According to phonons alone in r2SCAN, at 300 K, Y₂PSe (P4/mmm) has an electron MFP at 300 K from r²SCAN of 10.1 nm. At the r²SCAN level, Lu₂RhPd (Fm-3m) shows a total magnetic moment per atom of 0.0 μB/atom. According to HSE06, cubic KBH₄ (F-43m) has a theoretical minimum vertical gap between the valence and conduction bands of 7.68 eV. At the r²SCAN level, Li₅H₄F (R3m) shows a theoretical minimum vertical gap between the valence and conduction bands of 4.84 eV. At the r²SCAN level, NaLiSiS₃ (Cc) shows a D_calc of 1.97 g/cm³ and an E_coh of 3.88 eV atom⁻¹. At the r2SCAN+rVV10 level, MgGa₂I₈ (C2/m) shows a D_calc of 4.54 g/cm³, an energy relative to the most stable decomposition products of 6 meV atom⁻¹ and an E_coh of 2.50 eV atom⁻¹. According to r²SCAN, RbTaO₂(OH)₂ (Pnma) has an atomic volume of 11 Å3/atom. At the r²SCAN level, Li3Si (Fm-3m) shows an enthalpy of formation of -0.2 eV atom⁻¹. At the r²SCAN level, Fe₇SnN₂ (I-42m) (remark: the magnetic order is undecided) shows a maximum on-site magnetic moment of 3.10 μB, a saturation magnetisation μ_0M_s of 0.00 T, an absolute value of the spin polarization at EF of 0.0 % and an energy of the lowest non-ferromagnetic order relative to the ferromagnetic state of -8 meV per magnetic atom. According to r²SCAN, NiTe2 (Pa-3) has a total magnetic moment per atom of 0.0 μB/atom. At the r2SCAN+rVV10, averaged at 300 K level, KCu3Se2 (C2/m) shows an average hole effective mass of 0.67 m_0. At the r2SCAN+rVV10 level, Cs₂TlSb₃O₆ (C2) shows an enthalpy of formation of -1.5 eV atom⁻¹. At the r²SCAN level, PtCd₂ (P4/mmm) shows a total magnetic moment per atom of 0.0 μB/atom. At the PBE level, BaYInTe₃ (Imm2) shows a hole effective mass in the heaviest direction of 1.23 m_0, a density of states effective mass of holes mdh of 0.77 m_0, an energy separation to the next band at the valence band maximum of 1.15 eV and a minimum VB1–VB2 splitting over states near the VBM of 1.01 eV. At the r²SCAN level, LiZrPt₂ (P4/mmm) shows a D_calc of 12.57 g/cm³, an energy relative to the most stable decomposition products of 32 meV atom⁻¹, an E_coh of 5.61 eV atom⁻¹ and a D(EF) of 0.31 per eV per atom. At the optB86b-vdW level, NaTaNbSe₄ (P3m1) shows an enthalpy of formation of -0.9 eV atom⁻¹. According to r2SCAN, of the electrons alone, at long wavelengths, BaSnF6 (R-3) has a refractive index of 1.525 and an optical anisotropy Δn of 0.030. According to r²SCAN, Mo₂B₃ (P6₃/mmc) has a D_calc of 7.27 g/cm³, an E_coh of 6.14 eV atom⁻¹ and a D(EF) of 0.456 per eV per atom. According to r²SCAN, Na₂Ag (I4/mcm) has a D_calc of 3.21 g/cm³, an energy relative to the most stable decomposition products of 29 meV atom⁻¹ and a D(EF) of 0.31 per eV per atom. According to HSE06, Li₂SrGeO₄ (I-42m) has a total magnetic moment per atom of 0.0 μB/atom. At the r²SCAN level, scheelite-type CaMoO4 (I41/a) shows a hole effective mass in the heaviest direction of 16.62 m_0, an energy separation to the next band at the valence band maximum of 0.00 eV, a minimum energy separation to the next conduction band for states near the CBM of 0.22 eV and a minimum VB1–VB2 splitting over states near the VBM of 0.00 eV. At the phonons alone in PBEsol, at 300 K level, cubic TiH₂ shows an electronic mean free path ℓ at T = 300 K of 2.4 nm. At the r²SCAN level, CaCu₂O₃ (Pmmn) shows a current spin polarization (I_maj − I_min)/(I_maj + I_min) of 0.0 %, a smallest principal value of the plasma frequency tensor of 0.27 eV, a maximum plasma frequency over all directions of 6.65 eV, a resistivity–mean free path product of 17.2 10⁻¹⁶ Ω m², a ρλ along the best axis of 5.8 10⁻¹⁶ Ω m² and a root-mean-square Fermi speed ⟨v_F²⟩^(1/2) of 5.19 10⁵ m/s. According to HSE06, CsPbClF₂ (Cm) has a theoretical band gap of 4.4 eV.